- bare α-Al2O3(0001), surface Al atom (bonded to 3 O, and to Cl of the adsorbate; 0.2 Å above the adsorbate-free surface's top heavy atom; one of 2 alike) beside intact adsorbed SiH2Cl2, coverage 0.73 per nm²: HSE06 ΔSCF on r2SCAN+rVV10 geometries (remark: its lab check passed, but had no case like this; at best metastable, as a reacted form is lower) core-level Al 2p3/2 binding-energy shift (relative to the substrate's own line) 0.30 eV